Computed values

| formula | symmetry | case | functional | remark | result | observed |
|---|---|---|---|---|---|---|
| AlFe2W(110) | #123 | 8.1 Å thick layer | HSEsol | - | work function 4.97 eV | - |
| Au3AgCa2Ge2S8 | #3 | - | GGA-PBEsol | - | hole mass (harmonic mean over directions) 0.497 m_e | - |
| Zn4TeS3 | #215 | - | optB88-vdW | - | energy of mixing from ZnS and ZnTe in the F-43m structure 53.17 meV/atom | - |
| Ni5Fe | #38 | neutral Fe-on-Ni antisite defect (site 3 of 5), 36-atom supercell, Fe-rich conditions | GGA-PBEsol | - | formation energy -0.14 eV | - |
| half-Heusler BiNiSc | - | - | HLE16 | doubtful: the gap is so narrow that the bands may be crossed or inverted | calculated band gap 0.12 eV | - |
| InZnPS | #160 | Ag at the Zn position, 1-in-7 replacement | HSE06 hybrid DFT | doubtful: it includes the strain energy of another functional's geometry | substitution energy 2.03 eV | - |
| Cd2RbCsP2(11-20) | #164 | 6.6 Å thick layer | HSE06 hybrid DFT | - | calculated band gap 1.32 eV | - |
| RbKBrI | P4/mmm | (110) surface, 3.5 Å film | GGA-PBEsol | - | ionization potential 5.66 eV | - |
| Al5InBa5 | #187 | neutral interstitial C, calculated in a cell of 33 atoms | r2SCAN meta-GGA | - | density of states within about 0.4 eV of the Fermi level 0.613 states/eV per atom | - |
| Al2CuCo | #67 | - | GGA-PBEsol | - | density of states within about 0.4 eV of the Fermi level 0.163 states/eV per atom | - |
| PtPb2 | I4/mcm | (100) surface, 10.5 Å film | rev-vdW-DF2 | doubtful: it includes the strain energy of another functional's geometry | surface energy 0.60 J/m2 | - |
| Cs8AgAuBr6 | Immm | - | vdW-DF2 | - | formation energy -1.82 eV/atom | - |
| Zn2Hg2CdTe5(100) | #119 | 6.7 Å thick layer | vdW-DF3-opt2 | - | calculated smallest direct gap 0.893 eV | - |
| Nb2Ni2GeSi | Pmc21 | - | PET-OMat-S (machine-learned potential) | - | volume 14.0 Å³/atom | - |
| D03 GaFe3 | #225 | - | optPBE-vdW | - | density of states within about 0.4 eV of the Fermi level 1.014 states/eV per atom; spin polarisation near the Fermi level -37.80 %; largest spin moment on one atom 2.394 μB | ordered moment 1.5 μB (for Fe, 298 K, site A) |
| Cu2RuTa(100) | #139 | 9.1 Å thick layer | r2SCAN meta-GGA | - | density of states within about 0.2 eV of the Fermi level 0.545 states/eV per atom | - |